Computed values

Crystal	Symmetry	Functional	Remark	Mixing energy relative to ScPb and ZrPb in the Pnma structure [meV per atom]
Zr5Sc3Pb8	Cm	HSE06 hybrid DFT	doubtful: it includes the strain energy of another functional's geometry	-4.999